| crystal | space group | method | magnetization M [Bohr magnetons per atom] |
|---|---|---|---|
| Cu2Sc3Zr | P4/mmm, No. 123 | DFT (r2SCAN) | 0.00 |